DFT results

## one Cr atom on a free-standing octahedral (1T) PtS₂ monolayer missing one S atom from the upper face and a nearest S atom from the lower face
HSE06+rVV10 on r2SCAN+rVV10 geometries results
remark: not checked against measurements; may not be converged; the empty opening is metastable; a trap on the path costs more to leave; the highest hop lies on one face, not in the crossing; leaving the opening costs more
ΔE‡ for passage through the sheet, relative to the landing site: 0.40 eV

## a-Ta₂O₅ slab with 4.7 surface OH per nm², reaction O-H* + Ru(EtCp)2 → O-Ru(EtCp)* + EtCpH (Ru(EtCp)2 = bis(ethylcyclopentadienyl)ruthenium) at a full inhibitor layer of aniline (bound by aniline + OH* → C6H6N* + H2O; 3.9 per nm²), less one molecule per cell,, 10 Pa gas pressure, 1.27 nm² cell
transition-state theory on optB88-vdW//r2SCAN+rVV10 results
remark: not checked against measurements; from a constrained structure, not a true saddle; one patch of a glass that a learned potential made; the slab has a lower form; with estimated vibrations
log10 of the rate constant of the reverse reaction in s⁻¹ at 250 °C: 11.7

## anatase TiO₂(001) hydroxylated to 4.7 terminal OH groups/nm², surface Ti atom (bonded to 5 O, and to Cl of the adsorbate; 1.6 Å below the adsorbate-free surface's top heavy atom) beside the adsorbed product of the step O-H* + TiCl4 → O-TiCl3* + HCl, adsorption density 0.78 nm⁻²
r2SCAN+rVV10 results
remark: the real surface's full reconstruction is left out; the product may have lower forms
smallest bond length d(Ti–O): 1.86 Å
largest bonded Ti–O distance: 1.95 Å
bond length between surface Ti and adsorbate Cl: 2.67 Å

## electron-impact ion-pair formation from gas-phase Ge(SH) giving Ge⁺ + SH⁻
ωB97M-V//ωB97X-D3(BJ) results
remark: not checked against measurements
thermodynamic threshold (T = 0 K): 8.70 eV

## iridium (Fm3̄m, No. 225), interstitial Cl at the 60° dislocation with Burgers vector b = 1/2⟨110⟩, b = 1/2⟨110⟩, line direction ⟨110⟩, slip plane (111), defect spacing of 8.1 Å along the line
r2SCAN on PBEsol geometries results
remark: this method missed its lab check in other metals
segregation energy to the dislocation, sign chosen so that positive means attraction: 5.94 eV

## low-density a-InGaZnO₄ (ρ = 4.75 g/cm³), Ga atom (with a share of the trapped electrons; neighbours O at 1.84, 1.89 and 1.92 Å; nearest metal In at 2.62 Å; 3.68 Å from the defect) at interstitial H (charge -1; as a hydroxyl; nearest metals Ga at 2.4 Å, Zn at 2.5 Å, In at 2.5 Å, Zn at 3.0 Å and In at 3.0 Å)
r2SCAN ΔSCF results
remark: not checked against measurements; a learned potential made the glass; it may ionize in a larger cell; metals trap two of the electrons, and in HSE06 such forms are almost never as stable as charge +1; without the cell's charged background, about 0.2 eV higher per unit of positive charge
ΔE_B(Ga 2p) with respect to the pristine-film Ga average: -0.95 eV

## monoclinic zirconia, As on the O site (As(O)), charge +1, on the O site with 3 Zr at 2.05 to 2.16 Å, atom: Zr with 6 O at 2.09 to 2.25 Å and 1 As at 2.54 Å, 2.4 Å from the defect
HSE06 ΔSCF on r2SCAN geometries results
remark: such values missed their lab check, which had only other elements; less sure, as charge may have moved towards the hole
ΔE_B(Zr 3d) relative to the perfect crystal: -0.67 eV

## body-centered cubic molybdenum, r²SCAN geometry
HSE06 + Boltzmann transport with a constant mean free path results
remark: not checked against measurements
orbital MR (B ⊥ I, Bλ = 100 T nm, three-axis average): 0.71 %
orbital MR (B ⊥ I, Bλ = 1000 T nm, three-axis average): 27 %
longitudinal Lorentz-force magnetoresistance Δρ/ρ_0 (three-axis mean, B × mean free path = 100 T nm): 0.047 %
longitudinal Lorentz-force magnetoresistance Δρ/ρ_0 (three-axis mean, B × mean free path = 1000 T nm): 1.1 %

## substitutional Ge at a top-layer Al site of the Al-terminated θ-CuAl₂(001) surface
rev-vdW-DF2 results
remark: this method missed its lab check on pure metals; reference state: not fully relaxed; reference state: run without spin, though it may be magnetic
segregation energy relative to the equivalent site 4.7 Å below the surface (negative if this site is favored): -0.40 eV

## wurtzite-type Al₀.₇₅Sc₀.₂₅N containing Ge at 12.5% of cation sites and charge-balancing cation vacancies at 4.17% of cation sites, zero pressure, single Al₂₈Sc₁₂Ge₆N₄₈ SQS realization, uniform (no nucleation or domain walls) switching through the layered hexagonal structure
DFT (LDA) results
remark: not checked against measurements
activation barrier for ferroelectric switching: 113.3 meV per formula unit
end-point energy difference of the switching path (final minus initial) at fixed dopant arrangement: 8.0 meV per formula unit
P_s = ΔP/2 along the c axis: 113.1 μC cm⁻²

## bare (101̄0) surface of β-Si₃N₄, etch step SF4(g) → F (on 1 Si) + SF3 (on 2 N), with the surface's N-Si and N-Si parted (SF4 breaking its S-F bond), supercell cross-section 1.32 nm²
r2SCAN+rVV10 results
remark: not checked against measurements; no saddle was found
activation energy barrier with the start of the path taken as zero: 0.00 eV

## wurtzite zinc oxide, Si on the O site (Si(O))
DFT-r2SCAN results
Bader charge of the Si atom in charge state +4: 2.39 e
Bader charge of the Si atom in charge state +2: 2.12 e